DFT results

G0W0@r²SCAN predicts that CsSb₄O₆I (No. 191) has a bandgap calculated with G0W0 of 4.19 eV.